[r²SCAN] W5Al2C3 (R-3m), at 5 GPa: calculated band gap = 0.00 eV